Task: estimate the DFT (r2SCAN) result for a BaCu gate electrode on a-ZrO2 (remark: a learned potential made the glass; this method failed a lab check: effective work function on HfO₂).
Answer: effective work function 3.564 eV

Task: estimate the DFT (r2SCAN) result for largely disordered Ir3Lu on amorphous Al2O3 with 7 O/nm² between them (remark: a learned potential made the glass; this method failed its lab check).
Answer: effective work function 5.172 eV

Q: What does dielectric-dependent PBE0 give for the interface between a-Nb2O5 and GaAs (remark: a learned potential made the glass; this method failed its lab check)?
A: The calculated insulator gap is 5.268 eV.

Q: What does r2SCAN+rVV10 give for a WSi2(001) (I4/mmm)/Ir2Si(001) (Pnma) stack?
A: The work of separation is 4.12 J/m², the shortest distance across is 2.30 Å and the contact potential is -0.51 eV.

Task: estimate the a dielectric-dependent hybrid + spin-orbit coupling result for the YInO3/Sr0.5Ba0.5TiO3 interface on Sr0.5Ba0.5TiO3(001).
Answer: hole barrier from the first layer into the second -0.215 eV, calculated first layer's gap 4.871 eV and calculated second layer's gap 3.286 eV

Q: What does a dielectric-dependent hybrid + spin-orbit coupling give for the LaScO3/KNb0.25Ta0.75O3 interface on LaScO3(001) (remark: this method failed a lab check: barrier for electrons)?
A: The electron barrier from the first layer into the second is -2.692 eV.

Q: What does r2SCAN+rVV10 give for double-layer VOBr2 (remark: this method failed a lab check: normal stiffness)?
A: The normal stiffness is 45.2 GPa/nm.

Q: What does r2SCAN+rVV10 give for I4/mmm NbGa3(001) on Cmc21 Sr2Nb2O7(010) (remark: this method failed a lab check: work of separation)?
A: The work of separation is 0.93 J/m².

Task: estimate the r2SCAN+rVV10 result for an Ir2P(110) (Fm-3m)/Tl2BeF4(001) (Pnma) stack (remark: this method failed a lab check: work of separation).
Answer: work of separation 0.77 J/m²

Q: What does r2SCAN+rVV10 give for an Y2SiO5(11-1) (C2/c)/Li3Sb(111) (Fm-3m) stack?
A: The work of separation is 1.22 J/m², the shortest distance across is 1.88 Å and the interface dipole is -1.16 eV.

Task: estimate the r2SCAN+rVV10 result for a Ni(111) coating on orthorhombic perovskite-structured SrHfO3(001) (remark: this method failed a lab check: a work of adhesion's change between two substrates).
Answer: work of separation 1.55 J/m², work of adhesion (at most twice the metal's surface energy) 1.55 J/m² and contact angle 112 degrees

Q: What does r2SCAN+rVV10 give for a GaN(11-20) (P6_3mc)/Si3N4(10-10) (P31c) stack?
A: The work of separation is 2.15 J/m², the shortest distance across is 1.72 Å and the interface dipole is -2.27 eV.